Calculations on Al2 Cd1 Ga2 Mg1 O8 (space group Imm2, #44) with PBEsol (remark: doubtful) yield a harmonic mean of the directional hole effective masses of 1.105 m_e.

Calculations on a neutral Ti antisite on the Hf site in Hf1 N2 O1 Ti2 (space group I4mm, #107) (supercell size: 30 atoms, reference: pure elements) with PET-OMat-S (machine-learned potential) yield an energy of formation of -0.10 eV.

Calculations on Pb1 S1 Se1 Sn1 (space group R3m, #160) with PBEsol yield a Hill-averaged shear modulus G_H of 32.18 GPa, a Young's modulus (Voigt–Reuss–Hill average) of 81.29 GPa, an elastic constant C11 of 97.81 GPa, an elastic constant C12 of 29.29 GPa, an elastic constant C13 of 44.58 GPa and an elastic constant C33 of 82.57 GPa.

With MACE-MPA-0 (machine-learned potential), we obtain for the (010) surface of IrGe (space group Pnma) (3.6 Å film) a surface energy per unit area of 1.03 J m-2.